Calculated properties

PBEsol run on VZr2HfN4 (C2), spins alternating (110) planes finished: net magnetic moment = 0.00 μB per atom
WC run on Ni5PtCoFe (Pmm2) (remark: doubtful: it includes the strain energy of another functional's geometry) finished: formation energy = -0.06 eV per atom
r2SCAN run on Zn2CuBa (R3m) finished: density of states within about 0.2 eV of the Fermi level = 0.548 states/eV per atom, mean Fermi velocity = 5.661 10⁵ m/s, energy relative to the Cmcm structure = 6.71 meV/atom
HSE06 run on ZnBaGe2O6 (R-3) finished: density = 5.231 g/cm³, mean distance to the nearest neighbour = 1.978 Å, lattice constant a = 5.056 Å, lattice constant c = 19.10 Å, mean distance from the Ba site to its 6 nearest neighbours = 2.685 Å